Computed values

Within MS1, MgNi2Ga (space group Fm-3m) is found to have a volume per atom of 12.4 A^3/atom.
Within TPSS, In2Al3P5 (space group No. 160) ((0001)-plane biaxial strain: +2%) is found to have an average electron effective mass of 0.37 m_e.